{"compound": "CaMoO4", "space_group": "No. 141", "system": "vanadium-on-Mo substitution, 1-in-6 replacement", "method": "r2SCAN+rVV10", "net spin magnetic moment per cell [μ_B]": 1, "largest local magnetic moment (spin contribution) [μ_B]": 0.237}
{"compound": "FNaO4SZn", "space_group": "No. 15", "system": "neutral O-site vacancy (site 2 of 2), 32-atom simulation cell", "method": "PBEsol", "calculated width of the largest electronic gap close to EF [eV]": 3.789, "calculated energy separation between the highest filled and lowest empty states [eV]": 3.789}
{"compound": "AgNb6Pt", "space_group": "No. 200", "system": "Cu-on-Pt substitution, 1-in-4 replacement", "method": "BEEF-vdW", "electronic density of states near the Fermi level (within about 0.4 eV) [states/eV per atom]": 1.095}
{"compound": "NbRh5", "system": "slab model of the (100) surface, thickness ≈ 8 Å, Hf substituted for the outermost Nb", "method": "rMS-RPBEl", "electronic density of states near the Fermi level (within about 0.2 eV) [states/eV per atom]": 1.257}